formula  symmetry  functional  real permittivity ε′ at 633 nm  dielectric loss factor ε″ at 633 nm wavelength
TmAl$_3$  Pm$\bar{3}$m  r²SCAN  6.5  35
Na3Cd2IrO6  C2/m  r²SCAN  4.2  1.3
A15 V$_3$Sb  -  r²SCAN  -4.3  34
ZrTa$_2$Si  Cmcm  r²SCAN  2.3  23
LaMgMnSi$_2$  I$\bar{4}$m2  r²SCAN  5.2  18
orthorhombic TbNi4Si  Cmmm  r²SCAN  -7.6  17
PtCuGa$_2$  P$\bar{1}$  r²SCAN  -8.0  18
TiNi2Cu  I4/mmm  r²SCAN  8.4  32